Q: What does r²SCAN give for an O atom (bonded to 1 Ga and 2 Zn; 3.45 Å from the defect) at an O vacancy (charge 0; the missing O was bonded to 2 In and 1 Ga; nearest metals Ga at 1.2 Å, In at 1.8 Å, In at 2.6 Å, Ga at 3.3 Å and Zn at 3.6 Å) in InGaZnO4 (amorphous, low density, 5.53 g/cm³) (remark: not checked against measurements; a learned potential made the glass; with the core hole its sign may differ)?
A: The initial-state O 1s binding-energy shift (relative to its element's mean in the defect-free film) is 0.47 eV and the initial-state O 1s binding-energy shift (relative to the same atom without the defect) is 0.04 eV.